Calculated properties

HSE06 on r²SCAN geometries gives InGaZnO4 (space group R3m) doped with 1.4×10²¹ cm⁻³ B on 11.1% of the Ga sites (crystal with Ga and Zn in separate layers, periodic array of neutral dopants, at the undoped r2SCAN lattice, site symmetry m, no spin-orbit coupling) (remark: not checked against measurements; another form is close in energy, and other methods may prefer it) a shift of the conduction band edge on doping (aligned at the host's cores) of -0.034 eV, a spectral weight kept by the conduction band edge of 93 % and a share of the conduction band edge on B of 1.0 %.
LAK on r²SCAN+rVV10 geometries gives 2H-MoS2 (P63/mmc) with a substitutional C_S density of 7.7×10²⁰ cm⁻³ (2.08% of the S sublattice) (bulk layered crystal, periodic array of neutral dopants, at the undoped r2SCAN+rVV10 lattice, no spin-orbit coupling) (remark: not checked against measurements) a shift of the conduction band edge on doping (aligned at the host's cores) of 0.064 eV, a spectral weight kept by the conduction band edge of 90 % and a share of the conduction band edge on C of 0.4 %.
r²SCAN gives ZnO:Mn (P63mc, [Mn] = 2.6×10²¹ cm⁻³, 6.25% of Zn sites) (periodic array of neutral dopants, at the undoped r2SCAN lattice, no spin-orbit coupling) (remark: not checked against measurements) a shift of the conduction band edge on doping (aligned at the host's cores) of 0.068 eV, a spectral weight kept by the conduction band edge of 98 %, a share of the conduction band edge on Mn of 2.4 % and a spin splitting of the conduction band edge (minority minus majority) of 0.083 eV.
LAK on r²SCAN geometries predicts that Si3Ge (P-4m2) with a substitutional Cd concentration of 7.5×10²⁰/cm³ (2.08% of Si lattice sites) (ordered alloy, periodic array of neutral dopants, site beside 2 Si and 2 Ge, at the undoped r2SCAN lattice, site symmetry mm2, no spin-orbit coupling) (remark: not checked against measurements; another form is close in energy, and other methods may prefer it; its carriers are neither clearly free nor bound) has a shift of the conduction band edge on doping (aligned at the host's cores) of 0.054 eV, a spectral weight kept by the conduction band edge of 94 %, a share of the conduction band edge on Cd of 1.2 % and a spin splitting of the conduction band edge (minority minus majority) of 0.016 eV.
r²SCAN predicts that BN in the cubic F-43m structure with 3.12% of the B atoms replaced by Mg (2.7×10²¹ cm⁻³) (periodic array of neutral dopants, at the undoped r2SCAN lattice, no spin-orbit coupling) (remark: not checked against measurements; its carriers are neither clearly free nor bound) has a shift of the conduction band edge on doping (aligned at the host's cores) of 0.027 eV, a spectral weight kept by the conduction band edge of 97 %, a share of the conduction band edge on Mg of 2.1 % and a spin splitting of the conduction band edge (minority minus majority) of 0.010 eV.
LAK on r²SCAN geometries predicts that R3m-structured InGaZnO4 with 7.7×10²⁰ B atoms per cubic centimeter in place of 6.25% of its Ga atoms (crystal with Ga and Zn in separate layers, periodic array of neutral dopants, at the undoped r2SCAN lattice, site symmetry m, no spin-orbit coupling) (remark: not checked against measurements) has a shift of the conduction band edge on doping (aligned at the host's cores) of -0.026 eV, a spectral weight kept by the conduction band edge of 96 % and a share of the conduction band edge on B of 0.5 %.
LAK on r²SCAN geometries gives β-Ga2O3 (C2/m) with substitutional I_O at a concentration of 3.2×10²¹ cm⁻³ (5.56% of O sites) (periodic array of neutral dopants, site beside 3 Ga (1 of them tetrahedral), at the undoped r2SCAN lattice, no spin-orbit coupling) (remark: not checked against measurements) a shift of the conduction band edge on doping (aligned at the host's cores) of 0.050 eV, a spectral weight kept by the conduction band edge of 84 % and a share of the conduction band edge on I of 2.3 %.